DFT results

When the etch step (*Si)2(*SiCl)SiCl + HCl(g) → (*Si)(*SiCl)SiCl2 + *SiH (HCl breaking the Si-Si back bond; biaxially strained by +2%) on Si(100)-(2×1), with one Cl on each dimer atom (1.23 nm² cell) is calculated with rev-vdW-DF2//r²SCAN+rVV10 (remark: not checked against measurements), the adsorption energy E_ads before reaction (negative = exothermic) is -0.15 eV and the relative energy of the product (separated reactants = 0) is 0.01 eV. When the etch step (*O)3TiF + H2O(g) → (*O)2TiF(OH)···*OH (H2O adding across the Ti-O back bond; Ti in place of the reacting Si atom) on α-cristobalite SiO2(101) slab terminated by 4.9 single Si–OH groups per nm² of surface (1.63 nm² surface cell) is calculated with HSE06-D3(BJ)//r²SCAN+rVV10 with a ωB97M-V cluster correction (remark: not checked against measurements), the adsorption energy E_ads before reaction (negative = exothermic) is -0.64 eV and the relative energy of the product (separated reactants = 0) is -0.13 eV.